Co2PdNi6 (C2/m, #12) | r2SCAN meta-GGA | net spin moment: 0.9 μB per atom
RbTmSe2 (R-3m, #166) | GGA-PBEsol | theoretical band-gap energy: 0.0 eV
Mg4Zn4Se7Te (P3m1, #156) | MS-PBEl | hole effective mass (harmonic mean over directions): 0.487 m_0
Sr3Sb2O8 (R-3m, #166), -2% biaxial strain in the (0001) plane | r2SCAN meta-GGA | out-of-plane strain ε_⊥ for the (0001) orientation: 1.242 %
Bi2AlS4I (C2/m, #12), -1% biaxial strain in the (001) plane | HSE06 hybrid DFT | theoretical band-gap energy: 2.1 eV
Sn2TiTe2Se4 (C2/m, #12), -3% biaxial strain in the (001) plane, other dimensions held | SG4 | density of states within about 0.2 eV of the Fermi energy: 0.553 states/eV per atom
MgY2Ag (P4mm, #99) | r2SCAN meta-GGA | atomic volume: 26 Å³/atom
Pb2SnTiO6 (P4/mmm, #123) | rSCAN | formation enthalpy: -2.1 eV atom⁻¹
Ir5CoAl4 (P4/mmm, #123) | GGA-PBEsol | length of lattice vector a: 2.971 angstrom | unit cell dimension c: 14.98 angstrom | crystal density: 14.17 g/cm³ | average nearest-neighbor distance: 2.561 angstrom | minimum distance from Al to its nearest neighbors: 2.541 angstrom | distance from aluminum to the furthest atom in its first coordination sphere: 3.037 angstrom
Ti3HfMn4 (Fmmm, #69), on the lattice of Ti3TaMn4 | HSE06 hybrid DFT | theoretical band-gap energy: 0.0 eV
Zn3SnCd6S2Te8 (P1, #1) | HSE06 hybrid DFT | formation enthalpy: -0.5 eV atom⁻¹
Y3Ag4Al2 (C2/m) | optPBE-vdW | atomic volume: 22 Å³/atom
Cu4Pb2SeSTe4 (Cm) | r2SCAN meta-GGA | crystal density: 6.511 g/cm³ | average nearest-neighbor distance: 2.467 angstrom | length of lattice vector a: 7.312 angstrom | unit cell dimension b: 12.94 angstrom | unit cell dimension c: 7.311 angstrom | conventional unit cell angle β: 108.0 °
CsKCu2C4 (P4/mmm, #123), on the lattice of KRbCu2C4 | HSE06 hybrid DFT | strong optical absorption onset E_onset at 10 μm⁻¹: 2.927 eV | reflectance (589 nm): 12.15 % | refractive index at 589 nm: 2.070 | imaginary refractive index (589 nm): 0.000 | refractive index at 193 nm: 1.262 | imaginary refractive index (193 nm): 0.387
LuAsO4 (P21/c) | r²SCAN-L | theoretical min. direct gap: 2.613 eV
L10 MnAl | MACE-MPA-0 (machine-learned potential) (remark: doubtful: it relaxed to a cell whose proportions differ from the given one's by over 8%) | formation enthalpy: -0.3 eV atom⁻¹ [experimental value: MnAl (phase not stated): formation enthalpy = -43.4 kJ/mol, or -0.225 eV/atom]
1T-SnS2, +1.2% shear strain between [1-100] and [11-20] | HSE06+D3 | theoretical band-gap energy: 2.4 eV [experimental value: unstrained SnS2 (berndtite, P-3m1): band gap = 2.1 eV]
Ta3W13 (Amm2, #38), at 7.5 GPa | r2SCAN meta-GGA | distance from tantalum to the furthest atom in its first coordination sphere: 2.777 angstrom | change in cell volume: -2.396 %
La2CdPtO6 (R-3, #148), -2.4% uniaxial strain along [1-100] | HSE06 hybrid DFT | atomic volume: 14 Å³/atom
La4Y3AlO12 (P-1, #2), -1.2% biaxial strain in the (100) plane | GGA-PBEsol | atomic volume: 14 Å³/atom
CsBrCl2 (P63/mmc), +2% biaxial strain in the (0001) plane | GGA-PBEsol | average electron effective mass: 1.80 m_0
La4N2O3 (C2/m, #12), +1.6% biaxial strain in the (001) plane | HSE06 hybrid DFT | atomic volume: 20 Å³/atom
MgSn3Se3Te (Pmm2, #25) | GGA-PBEsol | reflectance (589 nm): 58.74 % | refractive index at 589 nm: 4.321 | imaginary refractive index (589 nm): 3.685 | refractive index at 193 nm: 1.474 | imaginary refractive index (193 nm): 1.932
CaCoGe (Pnma), at 6 GPa | r2SCAN meta-GGA | crystal density: 5.829 g/cm³ | average nearest-neighbor distance: 2.496 angstrom | minimum Co–neighbor distance d_min: 2.342 angstrom